SiO2/Si(001) (model 3), Si atom (bonded to 1 O at 1.61 Å, 1 S at 2.12 Å and 2 Si at 2.29 to 2.30 Å; bonded to the added S; 2.7 Å into the Si from the interface) at a regular Si-Si bond with added S (charge 0; 1.5 Å into the Si from the interface) in a stack by r2SCAN ΔSCF on HSE06 geometries (remark: atoms' shifts narrowly missed their lab check; one small model of the interface; the frozen core made Si's shifts 12% too large in test molecules) -> BE(Si 2p) − mean BE(Si 2p inside defect-free Si) 1.13 eV
HfO2/SiO2 on Si0.75Ge0.25(001) strained to Si, Si atom (bonded to 4 O at 1.60 to 1.64 Å; 3.0 Å into the amorphous SiO2 from the Si0.75Ge0.25/SiO2 interface at the channel's upper face) in a stack by r2SCAN ΔSCF on HSE06 geometries (remark: atoms' shifts narrowly missed their lab check; one small model of the interface; the alloy is an ordered stand-in; the frozen core made Si's shifts 12% too large in test molecules; includes this model's interface dipole) -> Si 2p BE shift (reference: mean peak position inside the Si0.75Ge0.25) 4.06 eV
Si, (Ge_Si + N_Si) complex, charge +1, atom: Si with 1 N at 1.97 Å and 3 Si at 2.40 to 2.42 Å, 2.0 Å from the defect by HSE06 ΔSCF on r2SCAN geometries (remark: such values missed their lab check; one k-point can split like atoms by about 0.3 eV; the frozen core may make Si's shifts 10 to 20% too large) -> ΔE_B(Si 2p) relative to the perfect crystal 1.45 eV
SiO2 on 3C-SiC(001), Si atom (bonded to 1 H at 1.44 Å, 1 O at 1.61 Å and 2 C at 1.85 Å; 0.8 Å into the 3C-SiC from the interface) in a stack by r2SCAN ΔSCF on HSE06 geometries (remark: atoms' shifts narrowly missed their lab check; one small model of the interface; the frozen core made Si's shifts 12% too large in test molecules) -> core-level Si 2p binding-energy shift (relative to the mean line inside the 3C-SiC) -0.01 eV
monoclinic HfO2(001) on amorphous SiO2, Si atom (bonded to 4 O at 1.59 to 1.67 Å; 3.2 Å from the defect's centre; 1.2 Å into the amorphous SiO2 from the interface) at interstitial Hf (charge +4; 1.4 Å into the amorphous SiO2 from the interface) in a stack by HSE06 ΔSCF (remark: atoms' shifts narrowly missed their lab check; one small model of the interface; includes a wider rearrangement of the stack; atoms move off their sites; the frozen core made Si's shifts 12% too large in test molecules) -> Si 2p BE shift vs. the same atom without the defect 1.20 eV
β-Si3N4, (C_N + C_Si) complex, charge +1, on the N site with 3 Si at 1.73 Å, atom: Si with 3 N at 1.72 to 1.74 Å and 1 C at 1.93 Å, 1.9 Å from the defect by PBEsol ΔSCF on r2SCAN geometries (remark: such values missed their lab check; the frozen core may make Si's shifts 10 to 20% too large) -> ΔE_B(Si 2p) relative to the perfect crystal 0.29 eV
SiO2/Si0.75Ge0.25(001) stack with the Si0.75Ge0.25 coherently strained to silicon, Si atom (bonded to 3 O at 1.64 to 1.65 Å and 1 Si at 2.62 Å; 1.3 Å from the defect's centre; 3.1 Å into the amorphous SiO2 from the interface) at an O vacancy (charge 0; 3.0 Å into the amorphous SiO2 from the interface) in a stack by HSE06 ΔSCF (remark: atoms' shifts narrowly missed their lab check; one small model of the interface; the alloy is an ordered stand-in; the frozen core made Si's shifts 12% too large in test molecules; includes this model's interface dipole) -> ΔE_B(Si 2p) with respect to the mean E_B inside the Si0.75Ge0.25 without the defect 3.66 eV
amorphous Al2O3 on amorphous SiO2, Si atom (bonded to 4 O at 1.55 to 1.76 Å; 2.3 Å from the defect's centre; 0.2 Å into the amorphous Al2O3 from the interface) at an O vacancy with added H (charge +3; 1.9 Å into the amorphous Al2O3 from the interface) in a stack by PBEsol ΔSCF on HSE06 geometries (remark: atoms' shifts narrowly missed their lab check; one small model of the interface; includes a wider rearrangement of the stack; atoms move off their sites; the passivant doesn't stay bonded at the defect; the frozen core made Si's shifts 12% too large in test molecules) -> Si 2p BE shift vs. the same atom without the defect 2.19 eV, initial-state Si 2p binding energy shift relative to the same atom in the defect-free structure 2.20 eV, final-state relaxation contribution to the Si 2p BE shift vs. the same atom with no defect -0.01 eV
quartz (SiO2) (P3221), (C_Si + F_O) complex, charge -1, atom: Si with 1 F at 1.66 Å, 3 O at 1.66 to 1.74 Å and 1 C at 2.15 Å, 1.1 Å from the defect by PBEsol ΔSCF on r2SCAN geometries (remark: such values missed their lab check; the frozen core may make Si's shifts 10 to 20% too large) -> ΔE_B(Si 2p) relative to the perfect crystal -1.28 eV
amorphous Al2O3/amorphous Si3N4 heterostructure, Si atom (bonded to 4 N at 1.68 to 1.73 Å; 4.8 Å into the amorphous Si3N4 from the interface) in a stack by HSE06 ΔSCF (remark: atoms' shifts narrowly missed their lab check; one small model of the interface; the frozen core made Si's shifts 12% too large in test molecules) -> ΔBE(Si 2p) vs. the amorphous Si3N4 interior mean -0.51 eV
SiO2 on Si3N4, Si atom (bonded to 3 N at 1.79 to 2.07 Å; 3.5 Å from the defect's centre; 6.2 Å into the amorphous Si3N4 from the interface) at an N vacancy (charge -3; 4.6 Å into the amorphous Si3N4 from the interface) in a stack by PBEsol ΔSCF on HSE06 geometries (remark: atoms' shifts narrowly missed their lab check; one small model of the interface; atoms move off their sites; the frozen core made Si's shifts 12% too large in test molecules; not converged with the cell's size) -> Si 2p core-level shift with respect to the mean binding energy in the interior of a-Si3N4 without the defect -2.94 eV, Si 2p binding energy shift due to initial-state effects, relative to the line averaged over the interior of the amorphous Si3N4 before the defect is introduced -2.74 eV
HfO2 on Si(001) with an interfacial SiO2 layer, Si atom (bonded to 3 O at 1.63 to 1.66 Å and 1 Si at 2.39 Å; 1.3 Å from the defect's centre; 2.5 Å into the amorphous SiO2 from the Si/SiO2 interface at the channel's lower face) at an O vacancy (charge 0; 2.2 Å into the amorphous SiO2 from the Si/SiO2 interface at the channel's lower face) in a stack by HSE06 ΔSCF (remark: atoms' shifts narrowly missed their lab check; one small model of the interface; the frozen core made Si's shifts 12% too large in test molecules; includes this model's interface dipole) -> BE(Si 2p) − mean BE(Si 2p inside defect-free Si) 2.13 eV